DFT results

We ran r2SCAN on MnNi2Y (#166) and found that its real permittivity ε′ at 633 nm is -4.1 and its imaginary relative permittivity (2nk) at 633 nm is 21. We ran r2SCAN on P4Y3Zr (#65) and found that its real permittivity ε′ at 633 nm is 9.6 and its imaginary relative permittivity (2nk) at 633 nm is 8.4. When Ag4Zn (#87) is calculated with r2SCAN, the real permittivity ε′ at 633 nm is -18 and the imaginary relative permittivity (2nk) at 633 nm is 1.7. We ran r2SCAN on Ga3Al8 (C2/m) and found that its real permittivity ε′ at 633 nm is -61 and its imaginary relative permittivity (2nk) at 633 nm is 29. We ran r2SCAN on La6PtRhRu2 (#146) and found that its real permittivity ε′ at 633 nm is 3.3 and its imaginary relative permittivity (2nk) at 633 nm is 20. We ran r2SCAN on GeNi (#194) and found that its real permittivity ε′ at 633 nm is -1.7 and its imaginary relative permittivity (2nk) at 633 nm is 15. We ran r2SCAN on Fe4InZr (#216) and found that its real permittivity ε′ at 633 nm is 0.68 and its imaginary relative permittivity (2nk) at 633 nm is 28. We ran r2SCAN on Ag5RhSc6 (#65) and found that its real permittivity ε′ at 633 nm is -3.3 and its imaginary relative permittivity (2nk) at 633 nm is 7.0. We ran r2SCAN on V6MnGa (Pm-3) and found that its real permittivity ε′ at 633 nm is -8.0 and its imaginary relative permittivity (2nk) at 633 nm is 30. We ran r2SCAN on CuNaSe3 (#15) and found that its real permittivity ε′ at 633 nm is -1.8 and its imaginary relative permittivity (2nk) at 633 nm is 6.9. We ran r2SCAN on NbVW (#129) and found that its real permittivity ε′ at 633 nm is -2.6 and its imaginary relative permittivity (2nk) at 633 nm is 28. When CaPRu (#129) is calculated with r2SCAN, the real permittivity ε′ at 633 nm is 5.2 and the imaginary relative permittivity (2nk) at 633 nm is 14. We ran r2SCAN on Nb2Ru5AlSi2 (P4/mbm) and found that its real permittivity ε′ at 633 nm is 9.0 and its imaginary relative permittivity (2nk) at 633 nm is 25. We ran r2SCAN on Mg2Ni3Si Laves phase and found that its real permittivity ε′ at 633 nm is -9.9 and its imaginary relative permittivity (2nk) at 633 nm is 16. When Au5Cs7H2 (#71) is calculated with r2SCAN, the real permittivity ε′ at 633 nm is 2.1 and the imaginary relative permittivity (2nk) at 633 nm is 1.3. When AuCu2Ni (#139) is calculated with r2SCAN, the real permittivity ε′ at 633 nm is -10 and the imaginary relative permittivity (2nk) at 633 nm is 22. When Ca2Cu4Ga3Ge (P-4m2) is calculated with r2SCAN, the real permittivity ε′ at 633 nm is -17 and the imaginary relative permittivity (2nk) at 633 nm is 14. When Ag2Au5Pd5 (#12) is calculated with r2SCAN, the real permittivity ε′ at 633 nm is -6.8 and the imaginary relative permittivity (2nk) at 633 nm is 16. We ran r2SCAN on AuNbSe2 (#194) and found that its real permittivity ε′ at 633 nm is 8.6 and its imaginary relative permittivity (2nk) at 633 nm is 9.8. We ran r2SCAN on AgCuNSr2 (#123) and found that its real permittivity ε′ at 633 nm is 4.0 and its imaginary relative permittivity (2nk) at 633 nm is 7.2. When Al4NiPtSr2 (#38) is calculated with r2SCAN, the real permittivity ε′ at 633 nm is -4.1 and the imaginary relative permittivity (2nk) at 633 nm is 10. We ran r2SCAN on Mo3Se3Tl (#176) and found that its real permittivity ε′ at 633 nm is 19 and its imaginary relative permittivity (2nk) at 633 nm is 4.1. We ran r2SCAN on La3Ir2In3 (C2/m) and found that its real permittivity ε′ at 633 nm is -0.70 and its imaginary relative permittivity (2nk) at 633 nm is 19. When La3N3Ni2Si2 (#139) is calculated with r2SCAN, the real permittivity ε′ at 633 nm is 5.3 and the imaginary relative permittivity (2nk) at 633 nm is 5.7.